According to OFR2, a (0 0 1)-oriented Nb8Pd surface (space group Fmmm) (20.6 Å thick film) has a density of states within about 0.2 eV of the Fermi energy of 1.078 states/eV per atom.